DFT results

We ran LAK on r²SCAN geometries on oxygen-doped SiGe (F-43m) with a dopant concentration of 3.7×10²⁰ atoms/cm³ (1.56% of the silicon replaced) (ordered alloy phase, neutral dopant superlattice, r2SCAN cell parameters of the undoped host, 3m symmetry at the dopant, SOC excluded) (remark: not checked against measurements; another form is close in energy, and other methods may prefer it) and found that its ΔE_VBM (doped minus undoped, host cores aligned) is -0.046 eV, its VBM spectral weight is 91 %, its VBM weight on O is 0.7 %, its ΔE_C on doping (host-core aligned) is 0.049 eV, its CBM spectral weight is 91 % and its O share of the CB edge is 0.6 %.

We ran TASK on r²SCAN geometries on AlN (space group P63mc) doped with 1.3×10²¹ cm⁻³ Y (2.78% of the Al sublattice) (non-SOC calculation, ordered array of neutral impurities, host at its undoped r2SCAN lattice constants) (remark: not checked against measurements) and found that its ΔE_VBM (doped minus undoped, host cores aligned) is -0.047 eV, its VBM spectral weight is 95 %, its VBM weight on Y is 2.8 %, its ΔE_C on doping (host-core aligned) is -0.042 eV, its CBM spectral weight is 96 % and its Y share of the CB edge is 2.9 %.

We ran HSE06 on r²SCAN geometries on Se-doped BP (F-43m, 6.25% of P sites substituted, 2.7×10²¹ cm⁻³) (non-SOC calculation, ordered array of neutral impurities, host at its undoped r2SCAN lattice constants) (remark: not checked against measurements) and found that its ΔE_VBM (doped minus undoped, host cores aligned) is -0.137 eV, its VBM spectral weight is 99 %, its VBM weight on Se is 3.0 %, its ΔE_C on doping (host-core aligned) is -0.208 eV, its CBM spectral weight is 96 % and its Se share of the CB edge is 6.3 %.

When Pmc21 MgZnO2 doped with 1.3×10^21 cm^-3 Hf on Mg sites (6.25% substitution) (ordered alloy phase, periodic dopants in the neutral charge state, undoped r2SCAN lattice vectors, spin-orbit effects omitted) is calculated with DFT (r2SCAN) (remark: not checked against measurements), the ΔE_VBM (doped minus undoped, host cores aligned) is -0.079 eV, the VBM spectral weight is 89 %, the VBM weight on Hf is 0.2 %, the ΔE_C on doping (host-core aligned) is -0.157 eV, the CBM spectral weight is 99 % and the Hf share of the CB edge is 2.2 %.

When arsenic-doped CdTe (F-43m) with a dopant concentration of 9.0×10²⁰ atoms/cm³ (6.25% of the tellurium replaced) (ordered neutral dopants, r2SCAN+rVV10 lattice parameters of the pristine host, spin-orbit coupling neglected) is calculated with HSE06 on r²SCAN geometries (remark: not checked against measurements), the ΔE_VBM (doped minus undoped, host cores aligned) is 0.134 eV, the VBM spectral weight is 95 %, the VBM weight on As is 7.9 %, the ΔE_C on doping (host-core aligned) is 0.012 eV, the CBM spectral weight is 100 % and the As share of the CB edge is 3.2 %.

We ran HSE06 on r²SCAN geometries on cubic BN (F-43m) with Se on 3.12% of the N sites (2.7×10²¹ cm⁻³) (periodic array of neutral dopants, at the undoped r2SCAN lattice, no spin-orbit coupling) (remark: not checked against measurements) and found that its ΔE_VBM (doped minus undoped, host cores aligned) is 0.167 eV, its VBM spectral weight is 88 %, its VBM weight on Se is 9.6 %, its ΔE_C on doping (host-core aligned) is -0.325 eV, its CBM spectral weight is 98 % and its Se share of the CB edge is 6.0 %.

We ran TASK on r²SCAN geometries on Si3Ge:Ti (P-4m2, [Ti] = 7.5×10²⁰ cm⁻³, 6.25% of Ge sites) (ordered alloy phase, periodic dopants in the neutral charge state, undoped r2SCAN lattice vectors, spin-orbit effects omitted) (remark: not checked against measurements) and found that its ΔE_VBM (doped minus undoped, host cores aligned) is -0.134 eV, its VBM spectral weight is 89 % and its VBM weight on Ti is 13 %.

We ran TASK on r²SCAN geometries on heavily doped β-Ga2O3 (C2/m) in which Ta occupies 2.5% of the Ga positions (N_Ta = 9.5×10²⁰ cm⁻³) (dopants: neutral and periodic, site neighbors: 6 O, lattice: undoped r2SCAN, site symmetry: m, SOC: off) (remark: not checked against measurements) and found that its ΔE_VBM (doped minus undoped, host cores aligned) is -0.047 eV, its VBM spectral weight is 96 %, its VBM weight on Ta is 0.0 %, its exchange splitting of the valence band maximum (minority minus majority spin) is 0.000 eV, its ΔE_C on doping (host-core aligned) is 0.007 eV and its CBM spectral weight is 92 %.

We ran TASK on r²SCAN geometries on In2O3:I (Ia-3, 4.17% of O sites, [I] = 1.9×10²¹ cm⁻³) (non-SOC calculation, ordered array of neutral impurities, host at its undoped r2SCAN lattice constants) (remark: not checked against measurements) and found that its ΔE_VBM (doped minus undoped, host cores aligned) is -0.071 eV, its VBM spectral weight is 80 %, its VBM weight on I is 1.8 %, its ΔE_C on doping (host-core aligned) is -0.072 eV, its CBM spectral weight is 91 % and its I share of the CB edge is 2.6 %.

When Pmc21 MgZnO2 doped with 1.3×10^21 cm^-3 Ga on Zn sites (6.25% substitution) (ordered alloy phase, periodic dopants in the neutral charge state, undoped r2SCAN lattice vectors, spin-orbit effects omitted) is calculated with HSE06 on r²SCAN geometries (remark: not checked against measurements), the ΔE_VBM (doped minus undoped, host cores aligned) is -0.044 eV, the VBM spectral weight is 92 %, the VBM weight on Ga is 0.1 %, the ΔE_C on doping (host-core aligned) is -0.257 eV, the CBM spectral weight is 99 % and the Ga share of the CB edge is 3.7 %.

When Cd-doped GaSb (F-43m, 6.25% of Ga sites substituted, 1.1×10²¹ cm⁻³) (ordered neutral dopants, r2SCAN+rVV10 lattice parameters of the pristine host, spin-orbit coupling neglected) is calculated with HSE06 on r²SCAN geometries (remark: not checked against measurements), the ΔE_VBM (doped minus undoped, host cores aligned) is 0.149 eV, the VBM spectral weight is 96 %, the VBM weight on Cd is 2.5 %, the ΔE_C on doping (host-core aligned) is 0.109 eV, the CBM spectral weight is 89 % and the Cd share of the CB edge is 0.7 %.

When α-Ga2O3 (R-3c) with Si on 3.12% of the Ga sites (1.3×10²¹ cm⁻³) (periodic array of neutral dopants, at the undoped r2SCAN lattice, no spin-orbit coupling) is calculated with DFT (r2SCAN) (remark: not checked against measurements), the ΔE_VBM (doped minus undoped, host cores aligned) is -0.015 eV, the VBM spectral weight is 95 %, the VBM weight on Si is 0.0 %, the ΔE_C on doping (host-core aligned) is -0.075 eV, the CBM spectral weight is 99 % and the Si share of the CB edge is 1.1 %.